Computed values

With ωB97M-V/C-PCM//B3LYP-D4, we obtain for Si–C bond cleavage by aqueous HF2⁻ in the low-k organosilicate cluster model Si(CH3)2(OH)-CH3 (explicit solvation by 3 extra waters, 1 molar etchant, direct channel, not via an adduct) (remark: this method missed its lab check; B3LYP-D4 and ωB97M-V disagree, so the saddle may be misplaced) a ΔG‡(25 °C, largest rise from reactants or any earlier minimum) of 168.7 kJ/mol and a log10(k_Eyring/s⁻¹) per bond at 25 °C with 1 mol/L etchant of -16.8.
Calculations on the aqueous cleavage of the Ge-F bond of Ge(OH)3-F by OH⁻ (3 further explicit waters, etchant at 1 mol/L, associative path) with DLPNO-CCSD(T)/CBS//B3LYP-D4 plus ωB97M-V/SMD solvation (remark: this method missed its lab check) yield a ΔG‡(25 °C, largest rise from reactants or any earlier minimum) of 34.0 kJ/mol and a log10(k_Eyring/s⁻¹) per bond at 25 °C with 1 mol/L etchant of 6.8.
With ωB97M-V/C-PCM//B3LYP-D4, we obtain for the aqueous cleavage of the Ge-Si bond of GeH2(SiH3)-SiH3 (a cluster model of SiGe) by HF with acetic acid (3 further explicit waters, etchant at 1 mol/L, its parts already together, direct path with no adduct) (remark: this method missed its lab check; ωB97M-V's barriers for Ge and SiGe are far above those from measured etch rates) a ΔG‡(25 °C, largest rise from reactants or any earlier minimum) of 181.1 kJ/mol and a log10 of the pseudo-first-order Eyring rate constant per bond in s⁻¹ at 25 °C and 1 mol/L preassociated etchant of -18.9.
Calculations on the aqueous cleavage of the B-O bond of [B(OH)2(OOH)-OH]⁻ by H2O2 (keeping its O-O bond) (3 extra explicit H2O, [etchant] = 1 M, dissociative mechanism) with ωB97M-V/C-PCM//B3LYP-D4 (remark: this method missed its lab check) yield a ΔG‡(25 °C, largest rise from reactants or any earlier minimum) of 54.9 kJ/mol and a log10(k_Eyring/s⁻¹) per bond at 25 °C with 1 mol/L etchant of 3.2.